triclinic Pb7Se6Te (P-1, #2), V_Se[0] (site 2 of 3), supercell size: 28 atoms, reference: pure elements; TPSS (remark: doubtful: it includes the strain energy of another functional's geometry); defect formation energy 2.45 eV
orthorhombic PNO (I212121, #24), V_N[0], supercell size: 48 atoms, reference: pure elements; r2SCAN; defect formation energy 3.19 eV
orthorhombic yttrium aluminum nitride Y3AlN (Cmcm, #63), V_Y[0] (15-fold site), supercell size: 30 atoms, reference: pure elements; PET-OMAD-S (machine-learned potential); defect formation energy 2.69 eV
GaAl5N3As3 (P1), neutral Al vacancy (next to 5 As), 24-atom cell, from the pure elements; PET-OMat-S (machine-learned potential); defect formation energy -0.05 eV
WSeTe (Pmmn), neutral Se-on-Te antisite, 24-atom cell, from the pure elements; vdW-DF3-opt2 (remark: doubtful: it includes the strain energy of another functional's geometry); defect formation energy -0.76 eV
rhombohedral aluminum titanium carbide Al4Ti3C6 (R-3m, #166), Al_Ti[0] (site 1 of 2), supercell size: 52 atoms, reference: pure elements; PBEsol; defect formation energy 3.29 eV
Sc2InHf2N5 (C2/m), neutral O interstitial, 30-atom cell, from the pure elements; LDA (remark: doubtful: it includes the strain energy of another functional's geometry); defect formation energy -1.46 eV
monoclinic Sr2H3B5O11 (C2, #5), B_i[0], supercell size: 42 atoms, reference: pure elements; PBEsol; defect formation energy 2.38 eV